First-principles data

compound, space group, case, theory, remark, result
monoclinic ZrO2, P21/c, "Cl on O's site next to N on O's site, charge -1, spin 1/2, on the O site with 4 Zr at a mean 2.21 Å and the O site with 3 Zr at a mean 2.09 Å, about C1 symmetry", r²SCAN on HSE06 geometries, -, total spin-up minus spin-down population of the Cl atoms 0.01 electrons; total spin-up minus spin-down population of the N atoms 0.00 electrons; total spin-up minus spin-down population of the O atoms 0.28 electrons; total spin-up minus spin-down population of the Zr atoms 0.70 electrons
SiO2/4H-SiC structure with polar interfaces, -, C atom (bonded to 3 Si at 1.78 to 1.79 Å; 1.9 Å from the defect's centre; 6.4 Å into the 4H-SiC from the interface at the Si face (0001) of 4H-SiC) at a Si vacancy (charge -2; 5.8 Å into the 4H-SiC from the interface at the Si face (0001) of 4H-SiC) in a stack, HSE06 ΔSCF, atoms' shifts narrowly missed their lab check; one small model of the interface, "ΔBE (C 1s, same atom, with defect minus without) -2.66 eV"
wurtzite GaN, P63mc, "interstitial Ta, net spin 0 μB at charge +5 and 1 μB at charge +4", DD-r²SCAN, the same atoms are lower as another defect; an unsure charge correction, "generalized coordinate change ΔQ, charge states +5/+4 2.74 amu^½ Å; max. atomic displacement, +5/+4 0.16 angstrom"
the reaction Al(CH3CH(CH2)CH3)2(N(CH3)2)* → Al(CH3CH(CH2)CH3)2* + N(CH3)2* on Al-terminated D023-ZrAl3(110), -, -, optB88-vdW//rev-vdW-DF2, this method puts whole depositions too far uphill, reaction energy with each species adsorbed separately -0.25 eV